triclinic AgSe2O5 in P-1, neutral O vacancy defect (site 5 of 5), 32-atom cell
functional: r2SCAN+D3(BJ)
calculated largest Eg near the Fermi energy: 1.527 eV
calculated energy separation between the highest filled and lowest empty states: 0.138 eV